{"compound": "individual Os atom on the (100) surface of Pt", "method": "r2SCAN+rVV10", "remark": "this method missed its lab check on metal adatoms; the adatom is metastable, as it's lower once it enters or rearranges the surface", "adsorption energy from the free atom (negative if bound) [eV]": -6.814}
{"compound": "single Al adatom on 3% biaxially tensile-strained Ru(0001)", "method": "RPBE", "remark": "the same calculation in r2SCAN+rVV10 missed its lab check on metal adatoms", "adsorption energy from the free atom (negative if bound) [eV]": -3.951}
{"compound": "single Mn atom adsorbed on Si(111) with a monolayer of F (one atop each top-layer Si atom)", "method": "rev-vdW-DF2", "remark": "the same calculation in r2SCAN+rVV10 missed its lab check on metal adatoms; functionals disagree on its spin; an idealized termination", "adsorption energy from the free atom (negative if bound) [eV]": -0.797}
{"compound": "single Au adatom on 3% biaxially tensile-strained Ta(110)", "method": "RPBE", "remark": "the same calculation in r2SCAN+rVV10 missed its lab check on metal adatoms", "adsorption energy from the free atom (negative if bound) [eV]": -3.679}
{"compound": "single Al adatom on 1.5% biaxially tensile-strained Ti(0001)", "method": "r2SCAN+rVV10", "remark": "this method missed its lab check on metal adatoms", "adsorption energy from the free atom (negative if bound) [eV]": -3.600}
{"compound": "Ru/ML-WS2 (single adatom) at 3% biaxial tension", "method": "DFT (PBEsol)", "remark": "the same calculation in r2SCAN+rVV10 missed its lab check on metal adatoms", "adsorption energy from the free atom (negative if bound) [eV]": -3.583}
{"compound": "individual Re atom on the (110) surface of Rh", "method": "r2SCAN+rVV10", "remark": "this method missed its lab check on metal adatoms; the adatom is metastable, as it's lower once it enters or rearranges the surface; the slab's magnetism may be an artefact", "adsorption energy from the free atom (negative if bound) [eV]": -6.316}
{"compound": "a single Zn adatom on monolayer 1T-PtS2", "method": "DFT (PBEsol)", "remark": "the same calculation in r2SCAN+rVV10 missed its lab check on metal adatoms", "adsorption energy from the free atom (negative if bound) [eV]": -0.363}